Calculated properties

## CsRbCeF6 [P-31c]
r2SCAN shifted to the HSE06 gap results
onset of direct absorption at 1 per μm: 5.79 eV
computed onset above band gap: 0.30 eV
onset of direct absorption at 10 per μm: 6.01 eV
direct absorption at 589 nm: 0.00 per μm
efficiency of an ideal solar cell 0.5 μm thick by direct absorption: 0.0 %

## monoclinic SnAs2O7 [P2_1/c]
r2SCAN shifted to the HSE06 gap results
onset of direct absorption at 1 per μm: 5.14 eV
computed onset above band gap: 0.36 eV
onset of direct absorption at 10 per μm: 5.84 eV
direct absorption at 589 nm: 0.00 per μm
efficiency of an ideal solar cell 0.5 μm thick by direct absorption: 0.0 %

## monoclinic MoAc2YO6 [P2_1/c]
r2SCAN+U shifted to the HSE06 gap results
onset of direct absorption at 1 per μm: 3.37 eV
computed onset above band gap: 0.28 eV
onset of direct absorption at 10 per μm: 5.28 eV
direct absorption at 589 nm: 0.00 per μm
efficiency of an ideal solar cell 0.5 μm thick by direct absorption: 1.8 %

## AcVO4 [I41/amd]
r2SCAN shifted to the HSE06 gap results
onset of direct absorption at 1 per μm: 4.94 eV
computed onset above band gap: 0.27 eV
onset of direct absorption at 10 per μm: 5.32 eV
direct absorption at 589 nm: 0.00 per μm
efficiency of an ideal solar cell 0.5 μm thick by direct absorption: 0.0 %

## Ra3HgGe2O8 [P-3m1]
r2SCAN shifted to the HSE06 gap results
onset of direct absorption at 1 per μm: 3.52 eV
computed onset above band gap: 0.28 eV
onset of direct absorption at 10 per μm: 4.15 eV
direct absorption at 589 nm: 0.00 per μm
efficiency of an ideal solar cell 0.5 μm thick by direct absorption: 1.0 %

## triclinic UCsH2Cl8 [P-1]
r2SCAN+rVV10 shifted to the HSE06 gap results
onset of direct absorption at 1 per μm: 4.88 eV
computed onset above band gap: 1.11 eV
onset of direct absorption at 10 per μm: 5.06 eV
direct absorption at 589 nm: 0.00 per μm
efficiency of an ideal solar cell 0.5 μm thick by direct absorption: 0.0 %

## monoclinic C8H5BrCl3N3 [P2_1/m]
r2SCAN+rVV10 shifted to the HSE06 gap results
onset of direct absorption at 1 per μm: 3.25 eV
computed onset above band gap: 0.08 eV
onset of direct absorption at 10 per μm: 3.33 eV
direct absorption at 589 nm: 0.00 per μm
efficiency of an ideal solar cell 0.5 μm thick by direct absorption: 2.1 %

## tetragonal PbCaLi2F8 [I-4]
r2SCAN shifted to the HSE06 gap results
onset of direct absorption at 1 per μm: 5.30 eV
computed onset above band gap: 0.14 eV
onset of direct absorption at 10 per μm: 5.51 eV
direct absorption at 589 nm: 0.00 per μm
efficiency of an ideal solar cell 0.5 μm thick by direct absorption: 0.0 %